First-principles data

Ru8Si [I4/mmm, no. 139], -1.2% uniaxial strain along [110] by DFT-r2SCAN → mean transverse normal strain 0.403 %
wurtzite magnesium selenide, -2.25% uniaxial strain along [11-20] by DFT-HSE06 → mean transverse normal strain 0.746 %
Ta2VSnSe8 [P3m1, no. 156], -1% uniaxial strain along [11-20] by r²SCAN+rVV10 → mean transverse normal strain 0.316 %
TiPt8 [I4/mmm, no. 139], -1% uniaxial strain along [001] by DFT-r2SCAN → mean transverse normal strain 0.411 %
Co2FeNiS6 [R3, no. 146], +1.5% uniaxial strain along [0001] by DFT-PBEsol → mean transverse normal strain -0.467 %
Hf2Ti2Al3 [P6/mmm, no. 191], +1.5% uniaxial strain along [1-100] by DFT-r2SCAN → mean transverse normal strain -0.275 %
HgIn4Sb4Se [R3m], +1.6% uniaxial strain along [11-20] by DFT-r2SCAN → mean transverse normal strain -0.461 %
YbAsO4 [I41/amd], +1.5% uniaxial strain along [001] by DFT-HSE06 → mean transverse normal strain -0.481 %
Hf6SnBi2 [P-62m, no. 189], -1.5% uniaxial strain along [0001] by DFT-r2SCAN → mean transverse normal strain 0.442 %
Hf4SnS7Se3 [P3m1, no. 156], +1.6% uniaxial strain along [11-20] by HSE06+D3 → mean transverse normal strain -0.306 %
AgAlSiTe4 [I-4], +0.8% uniaxial strain along [001] by DFT-HSE06 → mean transverse normal strain -0.303 %
LaScAl2O6 [P-3m1], +1.5% uniaxial strain along [11-20] by DFT-r2SCAN → mean transverse normal strain -0.518 %